Within RPBE, a lone Cr ad-atom on Ni(111) is found to have a distance to the nearest Ni atom (at the easiest hop's saddle) of 2.41 Å, a height above the clean surface's outermost atom (at the easiest hop's saddle) of 1.98 Å, a Bader charge (at the easiest hop's saddle) of 0.56 e and a magnitude of its Hirshfeld spin moment (at the easiest hop's saddle) of 4.27 μB.